Calculated properties

FMnP (space group P$\bar{1}$, triclinic) | r2SCAN meta-GGA | highest spin moment in any atom-centred sphere 3.84 μB
MnK2H9 (space group P-62m, no. 189) | HSE06 hybrid DFT | calculated smallest direct band-gap energy E$_g$,dir 5.45 eV | calculated band gap with SOC 5.35 eV
yttrium palladium copper arsenide Y$_2$Pd$_4$CuAs$_3$ (space group P$\bar{4}$m2, tetragonal) | r2SCAN meta-GGA | cell volume per atom 18.1 Å³/atom
intermetallic Y$_3$Pd$_2$Sn$_3$ (space group Cmcm, orthorhombic) | r2SCAN meta-GGA | interband part of Im ε(ω) at a photon energy of 3 eV 11 | interband part of Im ε(ω) at a photon energy of 5 eV 8.4
F$_2$Ni$_2$O$_3$Se (space group Pnma, orthorhombic) | r²SCAN+U | magnetic moment per atom 0.00 μB per atom
InAlSb2 (space group R3m) | GW (G₀W₀@r²SCAN) | calculated E$_g$ 1.29 eV
Ag2ZnNiF6 (space group P-1) | r²SCAN+U | highest spin moment in any atom-centred sphere 1.75 μB
LaAg2Ga2 (space group P4/nmm) | r2SCAN meta-GGA | resistivity × MFP, worst axis 17.2 ×10⁻¹⁶ Ω m²
CsZnCrTe3 (space group P21/m) | r²SCAN+rVV10 | electron effective mass m$_e$* at 3° to [101] 0.36 m0 | electron effective mass along b 0.64 m0 | electron effective mass m$_e$* at 3° to [10$\bar{1}$] 1.7 m0
sodium copper neptunium chloride NaCuNpCl$_6$ (space group P$\bar{3}$1c, trigonal) | r²SCAN+U+rVV10 | barycentre of the filled part of the Cl 3p band referenced to the valence band edge E$_v$ -3.10 eV
C$_{26}$H$_{32}$N$_4$NiO$_4$P$_2$S$_4$ (space group P$\bar{1}$, triclinic) | r²SCAN+rVV10 shifted to the HSE06 gap | refractive index n (λ → ∞) 1.79 | clamped-ion dielectric permittivity ε(∞) 3.21 | real part of the complex refractive index at 589 nm 1.84 | zero-frequency electronic birefringence Δn(0) 0.198 | birefringence (λ = 589 nm) 0.222 | Abbe number 25
CaSiN2 (space group Pbca) | r2SCAN meta-GGA | electron effective mass m* 2.10 m0
VNi15In4 (space group P4/mmm) | r2SCAN meta-GGA | formation energy from the elements -0.09 eV/atom
strontium bismuth gallium oxide Sr$_2$BiGaO$_5$ (space group Cmc2$_1$, orthorhombic) | r2SCAN meta-GGA | cell volume per atom 15.2 Å³/atom
CuO$_9$P$_2$Zn$_3$ (space group C2/m, monoclinic) | r2SCAN meta-GGA | valence-band separation E$_{v1}$ − E$_{v2}$ within the VBM spin channel 0.00 eV
HfZrMo (space group I4mm) | r2SCAN meta-GGA | Bader partial charge averaged over Hf sites 0.65 e | Bader partial charge averaged over Zr sites 0.83 e | Bader partial charge averaged over Mo sites -1.48 e
CsYHgF6 (space group Imma) | r2SCAN meta-GGA | zz component of the Cs electric-field-gradient tensor in its principal axis system -2.02 ×10²¹ V/m² | asymmetry parameter of the electric field gradient at Cs 0.25 | Cs quadrupolar coupling magnitude 0.168 MHz | maximum cesium nuclear quadrupole resonance (NQR) frequency 0.036 MHz | zz component of the Y electric-field-gradient tensor in its principal axis system -4.38 ×10²¹ V/m² | asymmetry parameter of the electric field gradient at Y 0.62
intermetallic Pt$_5$Cu$_2$Sn (space group Pbam, orthorhombic) | r2SCAN meta-GGA | n(Pt 5d) per atom summed over filled states 9.1 | platinum 5d band centre (filled states only, Fermi level at zero) -3.26 eV | n(Cu 3d) per atom summed over filled states 9.7 | copper 3d band centre (filled states only, Fermi level at zero) -2.35 eV | n(Sn 5s) per atom summed over filled states 1.3 | tin 5s band centre (filled states only, Fermi level at zero) -8.79 eV
intermetallic Ag$_8$Zn$_3$Al$_2$ (space group C2/m, monoclinic) | r2SCAN meta-GGA | interband part of Im ε(ω) at a photon energy of 0.5 eV 108 | interband part of Im ε(ω) at a photon energy of 0.75 eV 64 | interband part of Im ε(ω) at a photon energy of 1 eV 50 | interband part of Im ε(ω) at a photon energy of 1.25 eV 35 | interband part of Im ε(ω) at a photon energy of 1.5 eV 25 | interband part of Im ε(ω) at a photon energy of 2 eV 15
CLiN (space group Pnma, orthorhombic) | r2SCAN meta-GGA | B/G 1.82 | longitudinal sound velocity v$_L$ 3.63 km/s | shear sound velocity 2.04 km/s | average sound velocity 2.27 km/s | Debye temperature (Θ$_D$) 261 K | amorphous limit of the lattice thermal conductivity 0.64 W m⁻¹ K⁻¹
ZrNb3Zn8 (space group P3m1) | r2SCAN meta-GGA (remark: metallic, and in good metals electrons carry most of the heat) | B/G 1.72 | longitudinal sound velocity v$_L$ 5.54 km/s | shear sound velocity 3.17 km/s | average sound velocity 3.52 km/s | Debye temperature (Θ$_D$) 423 K | amorphous limit of the lattice thermal conductivity 1.1 W m⁻¹ K⁻¹
intermetallic Ca$_2$Pd$_4$AgSn$_3$ (space group P$\bar{4}$m2, tetragonal) | r2SCAN meta-GGA | Ca 3d partial density of states at the Fermi level per eV per Ca atom 0.33 | Pd 4d partial density of states at the Fermi level per eV per Pd atom 0.26 | Ag 4d partial density of states at the Fermi level per eV per Ag atom 0.052 | Sn 5s partial density of states at the Fermi level per eV per Sn atom 0.048 | Sn 5p partial density of states at the Fermi level per eV per Sn atom 0.65
barium selenide Ba$_3$Se (space group R$\bar{3}$m, rhombohedral) | r²SCAN+rVV10 | highest spin moment in any atom-centred sphere 0.26 μB
C$_{20}$H$_{26}$CuN$_4$O$_8$ (space group P$\bar{1}$, triclinic) | r²SCAN+rVV10 | average atomic basin volume of nitrogen from Bader analysis 11.5 Å^3 | average atomic basin volume of hydrogen from Bader analysis 5.7 Å^3 | average atomic basin volume of copper from Bader analysis 10.9 Å^3 | average atomic basin volume of carbon from Bader analysis 9.1 Å^3 | average atomic basin volume of oxygen from Bader analysis 16.3 Å^3